First-principles data

With MS0, we obtain for the neutral arsenic vacancy (V_{As}) (3-fold site) in As3Se2 [R-3m, No. 166] (in the arsenic-rich limit, using a cell of 35 atoms) (remark: doubtful: it includes the strain energy of another functional's geometry) a defect formation enthalpy ΔHf of 0.3 eV.

Calculations on neutral platinum on the niobium site (Pt_{Nb}) (site 2 of 6) in Nb14RuPt [Cmmm, No. 65] (32-atom simulation cell, with respect to the elemental phases) with MACE-MPA-0 (machine-learned potential) yield a defect formation enthalpy ΔHf of -1.2 eV.

With PBEsol, we obtain for neutral nickel on the boron site (Ni_{B}) in HfNi2B2 [I4/mmm, No. 139] (25-atom simulation cell, with respect to the elemental phases) a defect formation enthalpy ΔHf of 1.9 eV.

With r2SCAN, we obtain for neutral palladium on the scandium site (Pd_{Sc}) in ScPdZn4 [F-43m, No. 216] (24-atom simulation cell, with respect to the elemental phases) a defect formation enthalpy ΔHf of -0.1 eV.

Calculations on a neutral O interstitial in Ti6Bi2N [P-3m1] (27-atom cell, from the pure elements) with MS-B86bl (remark: doubtful: it includes the strain energy of another functional's geometry) yield a defect formation enthalpy ΔHf of -3.5 eV.

With PBEsol, we obtain for a neutral native palladium interstitial (Pd_{i}) in HfPd5Zn [P4/mmm, No. 123] (28-atom simulation cell, with respect to the elemental phases) a defect formation enthalpy ΔHf of -0.1 eV.

Calculations on neutral interstitial oxygen (O_{i}) in Y5Ni2Te [Fmmm, No. 69] (32-atom simulation cell, with respect to the elemental phases) with r2SCAN yield a defect formation enthalpy ΔHf of -5.3 eV.

With r²SCAN+D3(BJ), we obtain for a neutral Ir vacancy (site 1 of 3) in Ir3PtGe4 [Pm] (32-atom cell, from the pure elements) (remark: doubtful: it includes the strain energy of another functional's geometry) a defect formation enthalpy ΔHf of 1.0 eV.

With HSE06, we obtain for the neutral palladium vacancy (V_{Pd}) in BaSrPdAl [R3m, No. 160] (28-atom simulation cell, with respect to the elemental phases) (remark: doubtful: it includes the strain energy of another functional's geometry) a defect formation enthalpy ΔHf of 2.4 eV.

With PBEsol, we obtain for a neutral V vacancy (next to 8 V) in V7Ru [Im-3m] (32-atom cell, Ru-rich) a defect formation enthalpy ΔHf of 2.5 eV.

Calculations on a neutral native oxygen interstitial (O_{i}) in double perovskite Ca2AlNbO6 (40-atom simulation cell, with respect to the elemental phases) with PBEsol yield a defect formation enthalpy ΔHf of 1.5 eV.

Calculations on the neutral phosphorus vacancy (V_{P}) in Ti6BP2 [P-62m, No. 189] (27-atom simulation cell, with respect to the elemental phases) with PET-MAD-S 1.6 (machine-learned potential) yield a defect formation enthalpy ΔHf of 4.9 eV.

With PBEsol, we obtain for the neutral silver vacancy (V_{Ag}) in KAgC2 [P4/mmm, No. 123] (32-atom simulation cell, with respect to the elemental phases) a defect formation enthalpy ΔHf of 3.2 eV.

With TM, we obtain for the neutral niobium vacancy (V_{Nb}) in TiNbGa6 [P4/mmm, No. 123] (32-atom simulation cell, with respect to the elemental phases) (remark: doubtful: it includes the strain energy of another functional's geometry) a defect formation enthalpy ΔHf of 2.1 eV.

With HSE06, we obtain for a neutral native cobalt interstitial (Co_{i}) in HfCoSi [Pnma, No. 62] (24-atom simulation cell, with respect to the elemental phases) (remark: doubtful: it includes the strain energy of another functional's geometry) a defect formation enthalpy ΔHf of 2.7 eV.

With r²SCAN+SOC, we obtain for the neutral aluminum vacancy (V_{Al}) (next to 6 Al, 4 Ti and 2 Zr) in ZrTi2Al5 [C2/m, No. 12] (32-atom simulation cell, with respect to the elemental phases) (remark: doubtful: it includes the strain energy of another functional's geometry) a defect formation enthalpy ΔHf of 2.7 eV.

Calculations on the neutral silicon vacancy (V_{Si}) (next to 3 C) in Si7C4Ge3 [R3, No. 146] (42-atom simulation cell, with respect to the elemental phases) with SevenNet-l3i5+D3(BJ) (machine-learned potential) yield a defect formation enthalpy ΔHf of 1.3 eV.

Calculations on a neutral W-on-Te antisite in WMo3Se6Te2 [Imm2] (24-atom cell, from the pure elements) with MS0 (remark: doubtful: it includes the strain energy of another functional's geometry) yield a defect formation enthalpy ΔHf of 5.1 eV.

With PET-OMat-S (machine-learned potential), we obtain for neutral gallium on the indium site (Ga_{In}) in InGa3Sb4 [P3m1, No. 156] (32-atom simulation cell, with respect to the elemental phases) a defect formation enthalpy ΔHf of -0.2 eV.

With optB88-vdW, we obtain for the neutral sulfur vacancy (V_{S}) (9-fold site) in Bi2OS2 [Cmc21, No. 36] (30-atom simulation cell, with respect to the elemental phases) (remark: doubtful: it includes the strain energy of another functional's geometry) a defect formation enthalpy ΔHf of 2.3 eV.

With rev-vdW-DF2, we obtain for neutral gallium on the lanthanum site (Ga_{La}) in La2Ni4InGa3 [P-4m2, No. 115] (30-atom simulation cell, with respect to the elemental phases) (remark: doubtful: it includes the strain energy of another functional's geometry) a defect formation enthalpy ΔHf of 2.9 eV.

With PET-OMat-S (machine-learned potential), we obtain for a neutral Te vacancy (next to 3 Pb and 3 Sn) in Pb4SnSTe4 [C2/m] (30-atom cell, from the pure elements) a defect formation enthalpy ΔHf of 1.9 eV.

With r2SCAN, we obtain for the neutral aluminum vacancy (V_{Al}) in α2-Ti3Al (in the aluminum-rich limit, using a cell of 24 atoms) a defect formation enthalpy ΔHf of 4.2 eV.

Calculations on the neutral lead vacancy (V_{Pb}) (site 2 of 2) in MgPb3S4 [R-3m, No. 166] (32-atom simulation cell, with respect to the elemental phases) with LAK (remark: doubtful: it includes the strain energy of another functional's geometry) yield a defect formation enthalpy ΔHf of 2.5 eV.